Simulation summary

Q: What does MACE-MPA-0 (machine-learned potential) give for trigonal Ga<sub>4</sub>NP<sub>3</sub> (space group P3m1, No. 156)?
A: The energy of formation is -0.29 eV per atom.